{"compound": "ReMoNbS6", "system": "neutral sulfur-site vacancy (next to 2 Nb and 1 Re) in a sheet, 27-atom cell, μ_i = μ_i(pure element)", "method": "DFT-r2SCAN", "E_f [eV]": 2.7}
{"compound": "IrRuO4", "space_group": "#113", "system": "neutral ruthenium-on-iridium antisite defect, 24-atom cell, μ_i = μ_i(pure element)", "method": "DFT-PBEsol", "E_f [eV]": -0.8}
{"compound": "GeSi2N4", "space_group": "#122", "system": "neutral silicon-site vacancy, 28-atom cell, μ_i = μ_i(pure element)", "method": "SevenNet-0 (machine-learned potential)", "E_f [eV]": 10.5}
{"compound": "Zn3CdO4", "space_group": "#156", "system": "neutral oxygen-site vacancy (site 2 of 4), 32-atom cell, μ_i = μ_i(pure element)", "method": "DFT-PBE", "remark": "doubtful: it includes the strain energy of another functional's geometry", "E_f [eV]": 3.5}